We ran hybrid DFT (HSE06) on rhombohedral Ag₂PtF₆(10-11) surface [R-3] (outermost layer F, subsurface Ag, from the bulk band edges) and found that its electron affinity is 3.9 eV.

When a random mixed crystal of Zr₀.₇₅Y₀.₂₅B₂ [P6/mmm] is calculated with DFT (r2SCAN), the formation energy is -0.9 eV/atom.

We ran hybrid DFT (HSE06) on Al on Ga's site next to Ca on Ga's site in beta-Ga2O3 [C2/m] and found that its transition level above valence band (+1/0) is 0.47 eV, its transition level below conduction band (+1/0) is 3.71 eV, its transition level above valence band (0/-1) is 0.81 eV and its transition level below conduction band (0/-1) is 3.37 eV.

We ran DFT (r2SCAN) on orthorhombic Zr₃GeN(130) surface [Cmcm] (outermost layer Ge, subsurface Zr) and found that its tensile surface stress averaged over directions is 2.1 N/m.

We ran r2SCAN+rVV10 on trigonal InGeTe₃(0001) surface [P-31m] (outermost layer 3 Te, subsurface Ge, from the bulk band edges) and found that its ionization energy is 5.4 eV.

We ran DFT (r2SCAN) on tetragonal Sc₂RuAu(100) surface [P4/mmm] (outermost layer RuAu, subsurface 2 Sc) and found that its work function is 4.3 eV.

When orthorhombic Sm₃InS₆(100) surface [Pnnm] (outermost layer a half-occupied layer of S, subsurface S, from the bulk band edges) is calculated with DFT (r2SCAN) (remark: 4f levels left out), the electron affinity is 4.8 eV.

We ran DFT (r2SCAN) on P in dilute solid solution in tetragonal TiTaC₂ [P4/mmm] (remark: it replaces C; with a chemical potential of -0.82 eV for the replaced atom) and found that its heat of solution from its element is 0.53 eV.

When the Dy_Cd defect in wurtzite cadmium sulphide is calculated with hybrid DFT (HSE06) (remark: further charges may be stable; 4f levels left out), the transition level above valence band (+1/0) is 2.20 eV and the transition level below conduction band (+1/0) is 0.03 eV.

We ran hybrid DFT (HSE06) on the B_Ga–N_As center in zinc blende gallium arsenide [F-43m] and found that its net spin moment (charge 0) is 0 μB.

We ran DFT (r2SCAN) on cubic Sr₂YbReO₆(111) surface [Fm-3m] (outermost layer Yb, subsurface SrO₃) and found that its work function is 2.4 eV.

When the P_S–V_Mo center in molybdenite (molybdenum disulphide) [P6₃/mmc] is calculated with hybrid DFT (HSE06) (remark: P_S–v_Mo(-1) can rearrange into a lower defect; P_S–v_Mo can rearrange into a lower defect; another spin is within 0.1 eV), the net spin moment (charge -1) is 0 μB.

When a substitutional vanadium impurity at the germanium site in triclinic Ge₄Se₃S [P-1] (Wyckoff 2i, x = 0.24, y = 0.62, z = 0.62, growth conditions giving the defect its lowest formation energy) is calculated with r2SCAN+rVV10 with HSE06 band edges, the formation energy with Fermi level in mid gap is 1.41 eV.

When the Tm_Li defect in rhombohedral Li₂TaNbO₆ [R3] (Wyckoff position 3a (0, 0, 0)) is calculated with r2SCAN with HSE06 band edges (remark: further charges may be stable), the emission width at 300 K (hole capture at charge +1) is 0.67 eV.

When the (001) surface of Sr3Ru2O7 [Ccce] (ending in 2 O over Sr3Ru2O3) is calculated with DFT (r2SCAN), the tensile surface stress averaged over directions is 0.4 N/m.

When tetragonal Ba₂CuGe₂O₇ [P-42₁m] is calculated with DFT (r2SCAN), the net magnetic moment is 0.0 μB/atom.